We ran rev-vdW-DF2 on the reaction Ni(cyclo[C(CHCH3)CHCHCHCH])(EtCp)* → Ni(EtCp)* + cyclo[C(CHCH3)CHCHCHCH]* on Al-terminated NiAl(100) and found that its Ni-C distance in the transition state (breaking bond) is 3.14 Å, its magnitude of the transition state's imaginary frequency (rigid slab) is 23 cm-1, its net Bader charge on the adsorbate in the transition state is -3.74 e and its zero-point correction to the forward barrier is 0.03 eV.